First-principles data

According to HISS, the hydrogen–lanthanum complex (H_i–La_Hf) in baddeleyite-type hafnia (total magnetic moment 1 μB for q = +1 and 0 μB for q = 0, metastable configuration at q = 0) (remark: such values missed their lab check) has a vertical transition energy for radiative electron capture, initial charge state +1 of 3.87 eV.